Computed values

r2SCAN on HSE06 geometries predicts that Sn on Hf's site next to interstitial H in monoclinic HfO2 [P21/c] (charge 0, spin 1/2, about C1 symmetry, nucleus: Sn with 6 O at 2.05 to 2.34 Å, part of the defect and with the most spin) (remark: this charge is never the stable one) has a spin density integrated over the atom's Voronoi cell of 0.400 electrons.

LAK on r2SCAN geometries gives an O atom (neighbours Ga at 1.89 Å (which has 5 O), Ga at 1.96 Å (4 O), Ga at 2.02 Å (4 O), In at 2.58 Å (5 O); H at 2.29 Å; 1.7 Å from the defect) at an O vacancy holding one H (charge 0; as H on metal; the missing O was bonded to 3 Ga; nearest metals Ga at 1.7 Å, Ga at 1.8 Å, Ga at 2.2 Å, Ga at 3.4 Å and Ga at 3.5 Å) in a-In-Ga-O (cation ratio In:Ga = 1:5) (remark: not checked against measurements; a learned potential made the glass; it may ionize in a larger cell; this form is never the stable one in HSE06) an isotropic ¹⁷O hyperfine constant a_iso of -134 MHz, a smallest-magnitude ¹⁷O A-tensor principal component of -118 MHz, a principal ¹⁷O HFCC (middle in magnitude) of -119 MHz and a largest-magnitude principal value of the ¹⁷O hyperfine tensor of -166 MHz.

r2SCAN+rVV10//rev-vdW-DF2 predicts that the reaction dmpd* + O* → CH3C(CH)CHC(CH2)CH3* + OH* on Ru(0001) (dmpd: 2,4-dimethylpentadienyl) (remark: the same calculation in rev-vdW-DF2 missed its lab check) has an energy barrier measured from the isolated adsorbed reactants of 1.54 eV.

scalar-relativistic LDA gives an isolated neutral Cu–W atom pair (lowest electronic state found, relative to the separate atoms) (remark: not checked against measurements) a pair potential V(r) at r = 0.8 Å of 411.4 eV and a pair potential V(r) at r = 0.9 Å of 240.5 eV.